crystal  space group  case  theory  remark  result
Ru  P63/mmc  C trapped at a vacancy, C next to 5 Ru  r²SCAN  -  lowest of the three local vibrational mode energies of C (host atoms fixed) 40 meV; intermediate ħω of the three localized C modes in a rigid host lattice 77 meV; ħω_max of the three C modes (fixed host) 82 meV
4H-SiC  P63mc  vacancy of C next to a vacancy of C, 4H polytype, charge +1, spin 1/2, on the hexagonal site of C and the quasi-cubic site of C, about Cs symmetry, nucleus: C with 4 Si at 1.88 to 1.89 Å, 4.69 Å from the atom with the most spin, mean of 2 alike  HSE06  -  isotropic ¹³C hyperfine coupling constant 6.40 MHz; dipolar ¹³C hyperfine coupling constant T (A∥ = a_iso + 2T) 1.15 MHz; spin-up minus spin-down electron count in the atom's Voronoi cell 0.011 electrons; Ns↑ − Ns↓ in the atom's PAW sphere 0.001 electrons; net p-electron spin within the atom's projector augmented-wave sphere 0.006 electrons
PdAl  P213  randomly placed Al vacancies, 6.2 per 100 lattice sites, or 12% of the Al sites  LDA on PBEsol geometries  -  density of states at the Fermi level 0.37 states/(eV atom)
intermediate in the aqueous cleavage of the Si-N bond of Si(OSi(OH)3)(OH)2-NHSiH3 (a cluster model of nitride with silica on it) by water (helped by H3PO4)  -  3 further explicit waters, etchant at 1 mol/L, associative path; at this point: adduct  B3LYP-D4/C-PCM  -  Si(central)–N(leaving) bond length 1.967 angstrom
monoclinic HfO2  P21/c  Si on Hf's site next to interstitial H, charge 0, spin 1/2, about C1 symmetry, nucleus: Hf with 7 O at 2.04 to 2.24 Å, 3.37 Å from the atom with the most spin  HSE06  this charge is never the stable one  spin-up minus spin-down electron count in the atom's Voronoi cell 0.006 electrons; d-orbital spin population in the atom's PAW sphere 0.006 electrons
gaseous InH2  -  name: indium dihydride  CCSD(T)//ωB97X-D3(BJ)  not checked against measurements  vertical ionization energy 7.56 eV; AIE 6.68 eV; vertical electron affinity EA_v 0.98 eV; electron affinity (adiabatic) 1.41 eV; VDE of the anion 1.71 eV
amorphous MoO3 surface bearing 4.1 OH groups per square nanometer, a model of the native oxide on Mo metal  -  reaction [C4H9O3P]H* + MoO2Cl2 → [C4H9O3P]MoO2Cl* + HCl at a full inhibitor layer of butylphosphonic acid (bound by BuPO3H2 + OH* → PC4H10O3* + H2O; 3.4 per nm²), less one molecule per cell,, lateral cell area 1.46 nm², under 10 Pa of gas  transition-state theory on rev-vdW-DF2//r2SCAN+rVV10  not checked against measurements; a structure isn't fully relaxed; from a constrained structure, not a true saddle; one patch of a glass that a learned potential made; the reference layer relaxed to a lower form; with estimated vibrations  decadic logarithm of the rate coefficient in s⁻¹ for reaction out of the adsorbed state at 400 °C 7.7
a 3-layer stack of MoS2 in AbA BcB CaC stacking  -  sites lettered from the bottom, anions in capitals, doped by two symmetric gates, carriers at 300 K, atoms held fixed  r2SCAN+rVV10  not checked against measurements; rough if the carriers fill a light pocket  EF relative to the VBM (ps = 3×10¹³ cm⁻²) -84 meV; EF relative to the VBM (ps = 1×10¹³ cm⁻²) -17 meV; EF relative to the VBM (ps = 0.3×10¹³ cm⁻²) 25 meV; EF − E_CBM at an electron doping of 0.3×10¹³ cm⁻² -40 meV; EF − E_CBM at an electron doping of 1×10¹³ cm⁻² -10 meV; EF − E_CBM at an electron doping of 3×10¹³ cm⁻² 25 meV
hydroxylated (0001) surface of α-Al2O3 at a bridging OH coverage of 15.3 nm⁻²  -  band of the bend of OH bonded to two Al (the highest in wavenumber of 4 such; one mode per cell) at the reacting site before the step O-H* + SiMe3Cl → O-SiMe3* + HCl, cell area 1.4 nm²  rev-vdW-DF2  such values missed their lab check in r2SCAN+rVV10  harmonic frequency ω 960 cm⁻¹
dissociative electron attachment to gas-phase RuH2Cl yielding H⁻ and RuHCl  -  -  PBE0-D3(BJ)//ωB97X-D3(BJ)  not checked against measurements; a species has a lower, rearranged form; a ground state's spin is unsure  thermodynamic energy threshold E_thr at 0 K 1.82 eV
gaseous GeH(OMe)3  -  name: trimethoxygermane  B2GP-PLYP-D3(BJ)//ωB97X-D3(BJ)  not checked against measurements; the ion is at best metastable  electron affinity (adiabatic) -0.36 eV; VDE of the anion 1.77 eV
fluorinated wurtzite ZnO(0001), with 5.6 bridging F per nm², after replacing 3.7 O per nm² by 2 F each  -  removal of one surface atom as ZnF2(g), 1.08 nm² cell  HSE06//r2SCAN+rVV10  not checked against measurements; an upper bound; the polar slab has an unscreened field  energy required for removal at the least strongly held site found, any ligands being taken from the surface 2.95 eV
electron-induced dipolar dissociation of gaseous InF(NH2)2 into F⁻ and In(NH2)2⁺  -  -  CCSD(T)//ωB97X-D3(BJ)  not checked against measurements  thermodynamic energy threshold E_thr at 0 K 8.29 eV
dissociative ionization of gas-phase AsH2I by electron impact to give AsH2⁺ + I + 2e⁻  -  -  r2SCAN-D4//ωB97X-D3(BJ)  not checked against measurements  thermodynamic energy threshold E_thr at 0 K 11.71 eV
uncovered (110) face of molybdenum  -  surface Mo atom (bonded to H and 10 Mo; level with the adsorbate-free surface's top heavy atom; one of 3 alike) beside the adsorbed product of the step aniline → NHPh* + H* (aniline dissociates at a bond to H), adsorbed at a surface density of 0.89 × 10¹⁴ per cm²  RPBE ΔSCF on r2SCAN+rVV10 geometries  its lab check passed, but had no case like this; the product may have lower forms  Mo 3d5/2 core-level binding energy relative to EF (calibrated against one experimental peak) 227.72 eV; Mo 3d5/2 core-level shift with respect to the substrate line -0.18 eV
clean (111) facet of Cu  -  reaction [C2H4]H* + RuO4 → [C2H4]ORuO2(OH)* at a full inhibitor layer of iodoethane (bound by EtI → C2H5* + I*; 2.7 per nm²), lateral cell area 1.48 nm², under 10 Pa of gas  transition-state theory on optB88-vdW//r2SCAN+rVV10  not checked against measurements; an upper limit; with estimated vibrations  log10 of the reaction probability per impingement at T = 250 °C 0.0
+2 charge state of the peroxide created when holes self-trap in amorphous 1:4:1 In-Ga-Zn oxide  -  on atoms within a few angstroms of one oxygen site at the valence band top, originally bonded to gallium at 1.90 Å and zinc at 1.91 and 1.98 Å  HSE06  a learned potential made the glass; not checked against measurements, and a related check on crystals missed; one site in one model; includes a lasting rearrangement of the glass  (2+/0) level's depth below the conduction band minimum 2.36 eV; (2+/0) level relative to the valence band maximum 0.78 eV
amorphous InGaZnO4 quenched at 3 K/ps  -  O atom (bonded to 1 In, 1 Ga and 1 Zn; 2.84 Å from the defect) at interstitial H (charge -1; as H on metal; nearest metals Zn at 1.7 Å, Zn at 1.9 Å, In at 2.2 Å, Ga at 2.7 Å and Ga at 3.1 Å)  HSE06 on r2SCAN geometries  such values missed their lab check; a learned potential made the glass; usually not the lowest form at this charge; includes a lasting rearrangement of the glass  ¹⁷O quadrupole coupling constant (C_Q) 4.89 MHz
CuAl2  I4/mcm  free-standing 3.96 nm thick (110) film, 37 atomic layers, both faces Al-terminated and cut 1.35 Å above the next Al layer, 300 K, current along [1-1-1]  r²SCAN  not checked against measurements  Sharvin conductance per unit width with EF shifted by -0.2 eV 37.0 G₀/nm; Sharvin conductance per unit width with EF shifted by -0.1 eV 38.2 G₀/nm; Sharvin conductance per unit width with EF shifted by +0.1 eV 39.3 G₀/nm; Sharvin conductance per unit width with EF shifted by +0.2 eV 38.9 G₀/nm
fluorine-passivated Si(100)-2×1 surface with a single F on every dimer atom  -  Si atom (bonded to 3 C and N) of intact adsorbed SiMe3(NMe2), adsorbed at a surface density of 0.85 × 10¹⁴ per cm²  HSE06 ΔSCF on r2SCAN+rVV10 geometries  not checked against measurements  Si 2p3/2 XPS chemical shift vs. Si bonded to N and 3 C in gas-phase DMATMS 1.45 eV
bare RuAl(110) surface  -  Si atom (in H4NSi3; bonded to H and N, and to 2 Ru and Al of the surface) of reacted trisilylamine (split into H4NSi3 (on Al and Ru) and 5 × H (on Ru)), adsorbed at a surface density of 1.00 × 10¹⁴ per cm²  RPBE ΔSCF on r2SCAN+rVV10 geometries  its lab check passed, but had no case like this; other products may be lower  Si 2p3/2 core-level binding energy relative to EF (calibrated against one experimental peak) 99.37 eV
single gas-phase pair of neutral Y and Xe atoms  -  lowest electronic state found, head-on collision, vs. center-of-mass energy  scalar-relativistic r2SCAN  not checked against measurements  distance of closest approach at 1 eV 2.653 angstrom; distance of closest approach at 3 eV 2.335 angstrom; distance of closest approach at 10 eV 1.978 angstrom; distance of closest approach at 30 eV 1.647 angstrom; distance of closest approach at 100 eV 1.285 angstrom; distance of closest approach at 300 eV 0.975 angstrom
a-BN with sp² hybridization  -  one NH3 molecule, deepest energy well in a single cell, centered 2.07 Å from the closest atom of the undisturbed matrix, with a closest contact of 1.62 Å between N and B  rev-vdW-DF2 on r2SCAN+rVV10 geometries  not checked against measurements; the glass is a bond-switching model; for the intact gas, which may also react with the glass  solution energy (relative to the free gas, negative if bound) -1.42 eV
SiClF3 adsorbed on Si-terminated CoSi2(111)  -  -  rev-vdW-DF2  -  adsorption-induced change in zero-point energy 0.02 eV; q_ads (Bader) -0.05 e; adsorption-induced work function shift Δφ for a surface area of 1.12 nm² per adsorbate 0.01 eV; maximum harmonic vibrational wavenumber of the adsorbate 961 cm⁻¹